Computed values

compound  system  functional  remark  result
amorphous SiO2 after drying, with 1.4 free OH/nm² and exposed, strained Si centers  Si atom (bonded to 3 O and C) of intact adsorbed SiPh(OMe)3, at a coverage of 0.69/nm²  r2SCAN on r2SCAN+rVV10 geometries  one small patch, and a learned potential made the glass; the surface is metastable, as it has a lower form; at best metastable, as a reacted form is lower  ground-state QTAIM charge of Si 3.09 e; Q_Bader of Si (final state, incl. core-hole charge) 2.92 e; Bader electrons gained by the adsorbate upon core-hole creation (overestimates the charge transfer) 0.08
m-hafnia  Nb incorporated on the Hf sublattice next to N incorporated on the O sublattice, charge +1, spin 1/2, on the O site with 3 Hf at a mean 2.08 Å, about C1 symmetry, nucleus: Hf with 6 O at 2.04 to 2.24 Å and 1 N at 2.17 Å, 2.17 Å from the atom with the most spin  r2SCAN on HSE06 geometries  this charge is never the stable one  Voronoi spin population of the atom 0.000 electrons